Computed values

* NaF5 (I41/amd, no. 141): evGW0@PBEsol calculated min. direct gap 2.191 eV, median photon energy hν for optical transitions 2.553 eV
* Al2InAs3 (Cmc21, no. 36): MACE-MPA-0 (machine-learned potential) V/N 25.3 Å3/atom
* MnAl6 (Cmcm), -1.5% uniaxial strain along [001]: LDA density of states N(E) averaged over approximately EF ± 0.4 eV 0.338 states/eV per atom
* Ge2SeTe, sheet, uniaxial Δa/a0 = +3%, with a the shortest lattice vector: GGA-PBEsol (remark: doubtful) VBM depth below vacuum 4.36 eV
* CrCl6 (P-31m, no. 162): r²SCAN+D3(BJ) density of states N(E) averaged over approximately EF ± 0.2 eV 0.853 states/eV per atom, maximum local spin moment 2.278 Bohr magnetons
* AuSn4InSb4 (P2, no. 3), uniaxial strain ε = -1% along [001]: GGA-PBEsol V/N 26.4 Å3/atom
* Ag3Pd3Sn2 (R3m, no. 160): r²SCAN V/N 17.2 Å3/atom
* BiAs7S12 (Pm), on the lattice of BiAs7Se12: HSE06+D3(BJ) calculated Eg 1.42 eV
* Zr3TiS8 (R-3m), at 2 GPa: rev-vdW-DF2 (remark: doubtful: the gap is so narrow that the bands may be crossed or inverted) calculated min. direct gap 0.137 eV
* SrTi3O7 (P21/m, no. 11), ε = +2% along [100], all other strain components zero: GW (G₀W₀@HSE06) calculated Eg 4.72 eV
* Sr2NiI (P21/m, no. 11), in the Sr2PtI lattice: GGA-PBEsol calculated Eg 0.00 eV
* FeCo2In (P4/mmm, no. 123): rMS-RPBEl calculated Eg 0.00 eV